## Na₇Ga₂P₅ (P2₁/m, no. 11)
r2SCAN shifted to the HSE06 gap results
calculated energy difference ΔE (absorption onset minus band gap): 0.58 eV
direct optical absorption onset E_onset at 10 μm⁻¹: 2.48 eV
optical absorption coefficient for vertical transitions at a wavelength of 589 nm: 1.2 per μm
ideal PCE at 0.5 μm absorber thickness (direct transitions only): 15.2 %